Simulation summary

HSE06, on the structure from r2SCAN+rVV10, of the electrons alone, at long wavelengths gives BaBi2O4 (C2/m, monoclinic) a HSE06 birefringence of 0.194 and a refractive index from the HSE06 hybrid functional of 2.114.

HSE06, on the structure from r2SCAN+rVV10, of the electrons alone, at long wavelengths predicts that CsZnCl3 (C2/m, monoclinic) has a HSE06 birefringence of 0.050 and a refractive index from the HSE06 hybrid functional of 1.623.

HSE06, on the structure from r2SCAN, of the electrons alone, at long wavelengths gives ZnBeO2 (Pna21, orthorhombic) a HSE06 birefringence of 0.029 and a refractive index from the HSE06 hybrid functional of 1.837.

HSE06, on the structure from r2SCAN+rVV10, of the electrons alone, at long wavelengths gives Zr2Se3S3 (Pm, monoclinic) a HSE06 birefringence of 0.652 and a refractive index from the HSE06 hybrid functional of 2.718.

HSE06, on the structure from r2SCAN, of the electrons alone, at long wavelengths gives scheelite-type hafnium germanate a HSE06 birefringence of 0.053 and a refractive index from the HSE06 hybrid functional of 2.030.

HSE06, on the structure from r2SCAN, of the electrons alone, at long wavelengths predicts that BaTi2O5 (Pnma) has a HSE06 birefringence of 0.007 and a refractive index from the HSE06 hybrid functional of 2.010.

HSE06, on the structure from r2SCAN+rVV10, of the electrons alone, at long wavelengths predicts that Sc2TiO5 (Cmc21, orthorhombic) has a HSE06 birefringence of 0.035 and a refractive index from the HSE06 hybrid functional of 2.010.

HSE06, on the structure from r2SCAN, of the electrons alone, at long wavelengths predicts that In2SnO4 (Ama2, orthorhombic) has a HSE06 birefringence of 0.099 and a refractive index from the HSE06 hybrid functional of 2.003.